Calculated properties

HSE06 predicts that F at the O position in disilicon dinitride oxide in Cmc21 has a nearest-neighbour F–Si distance, charge state +1 of 1.78 Å, a F dopant offset from the lattice site at q = +1 of 0.06 Å, a nearest-neighbour F–Si distance, charge state -1 of 1.79 Å and a F dopant offset from the lattice site at q = -1 of 1.53 Å.

HSE06 gives interstitial F in Si2CN4 in Aea2 a nearest-neighbour F–Si distance, charge state -1 of 1.69 Å.

DD-RSH-CAM gives a F interstitial in GeSi3 in P-4m2 (ordered alloy) a nearest-neighbour F–Si distance, charge state +1 of 1.73 Å.

r2SCAN gives F at the Ge position in zinc-blende GeSi a nearest-neighbour F–Si distance, charge state +1 of 1.66 Å, a F dopant offset from the lattice site at q = +1 of 0.90 Å, a nearest-neighbour F–Si distance, charge state 0 of 1.66 Å, a F dopant offset from the lattice site at q = 0 of 1.00 Å, a nearest-neighbour F–Si distance, charge state -1 of 1.67 Å and a F dopant offset from the lattice site at q = -1 of 1.26 Å.

r2SCAN predicts that F at the C position in 4H-silicon carbide (at the 2b Wyckoff position with 4 Si nearest neighbours, average distance 1.88 Å) has a nearest-neighbour F–Si distance, charge state -1 of 1.66 Å and a F dopant offset from the lattice site at q = -1 of 0.89 Å.